First-principles data

| compound | case | method | remark | charge state stable throughout the band gap of GaN [e] |
|---|---|---|---|---|
| Ga vacancy with added 3 H near the interface of Al2O3 on GaN(0001) | 3.4 Å from the Al2O3/Ga-face GaN(0001) interface (interface 1), on the GaN side | TASK | one site in one model; shallow levels aren't counted; includes a wider rearrangement of the stack | 0.00 |